Calculated properties

r2SCAN molecular dynamics run on initially clean TiN(100) with 22.4 O atoms added per nm², recoil ejection of O from the surface, kick along the outward normal to the O atom, which has 2 O-Ti bonds to the surface and is outermost, 0.71 nm² cell at 0 K, one trajectory after a recoil of 9.905 eV finished: gain in potential energy (at 5.1 fs) = 2.01 eV, gain in potential energy (at 11.27 fs) = 5.21 eV, gain in potential energy (at 18.16 fs) = 6.86 eV, gain in potential energy (at 28.89 fs) = 7.91 eV, gain in potential energy (at 42.97 fs) = 8.68 eV, gain in potential energy (at 59.72 fs) = 8.93 eV
r2SCAN molecular dynamics run on Si(111)-H (one H per top Si atom) with Br substituted for H at 7.8 nm⁻², one impact of a neutral 25 eV Ar atom, incident along the normal, aimed at a point 0.1 Å from the highest Si atom, on a line that passes 0.10 Å from Br 2.2 Å above the top and 0.10 Å from Si at the top, slab at 0 K, depths below the host's highest atom, negative above it (remark: one trajectory, not a mean) finished: gain in potential energy (at 48.1 fs) = 3.76 eV, gain in potential energy (at 88.7 fs) = 8.60 eV, gain in potential energy (at 465.4 fs) = 9.31 eV
r2SCAN molecular dynamics run on a-HfO2 with 6.7 OH per nm², modified by swapping OH for Br at 3.3 per nm², recoil ejection of Br from the surface, kick along the outward normal to the Br atom, which has 2 Br-Hf bonds to the surface and lies 2.00 Å below the highest atom, 1.19 nm² cell at 0 K, one trajectory after a recoil of 6.526 eV (remark: a learned potential made the glass) finished: gain in potential energy (at 13.3 fs) = 0.68 eV, gain in potential energy (at 26.8 fs) = 1.63 eV, gain in potential energy (at 43.3 fs) = 2.56 eV, gain in potential energy (at 59.8 fs) = 3.23 eV, gain in potential energy (at 79.3 fs) = 3.80 eV, gain in potential energy (at 100.3 fs) = 4.22 eV
r2SCAN molecular dynamics run on α-cristobalite SiO2(101) with 4.9 single silanols per nm², then modified (added HCl: 0.6 per nm²), recoil ejection of SiCl from the surface, kick along the outward normal to the group SiCl as a whole, which has 3 Si-O bonds to the surface and whose Si lies 3.51 Å below the highest atom, 1.63 nm² cell at 0 K, one trajectory after a recoil of 41.5 eV finished: gain in potential energy (at 39.09 fs) = 17.84 eV, gain in potential energy (at 45.03 fs) = 19.19 eV, gain in potential energy (at 52.24 fs) = 20.60 eV, gain in potential energy (at 58.61 fs) = 21.59 eV, gain in potential energy (at 66.24 fs) = 22.57 eV, gain in potential energy (at 72.92 fs) = 23.33 eV
r2SCAN molecular dynamics run on initially clean Mo(110) with 3.6 Br atoms added per nm², recoil ejection of Br from the surface, kick along the outward normal to the Br atom, which has 3 Br-Mo bonds to the surface and is outermost, 0.84 nm² cell at 0 K, one trajectory after a recoil of 4.458 eV finished: gain in potential energy (at 16.5 fs) = 0.60 eV, gain in potential energy (at 35.34 fs) = 1.55 eV, gain in potential energy (at 53.53 fs) = 2.25 eV, gain in potential energy (at 79.4 fs) = 2.93 eV, gain in potential energy (at 110.61 fs) = 3.35 eV, gain in potential energy (at 140.23 fs) = 3.53 eV
r2SCAN molecular dynamics run on bare Cu(111), one impact of a neutral 50 eV Ar atom, incident along the normal, aimed at a point 0.1 Å from the highest Cu atom, on a line that passes 0.10 Å from Cu at the top and 1.36 Å from Cu 2.1 Å below the top, slab at 0 K, depths below the host's highest atom, negative above it (remark: one trajectory, not a mean) finished: gain in potential energy (at 501.3 fs) = 11.59 eV